[DFT (r2SCAN)] Ca₃CdO (Pm3̄m), spin-orbit: if heavy: ω_log (r2SCAN, with any SOC correction) = 12.2 meV, r2SCAN λ⟨ω²⟩ with spin-orbit correction where applied = 76 meV²
[DFT (r2SCAN)] Li₂PdH₃ (Immm), spin-orbit: if heavy: ω_log (r2SCAN, with any SOC correction) = 39.1 meV, intrinsic London penetration depth from r²SCAN, with any correction for spin-orbit coupling = 51 nm, coherence length ξ of the defect-free superconductor from r2SCAN, with any correction for spin-orbit interaction = 43 nm, r2SCAN pairing gap variation over the Fermi surface, with spin-orbit correction if any = 107 %, r2SCAN λ⟨ω²⟩ with spin-orbit correction where applied = 3900 meV²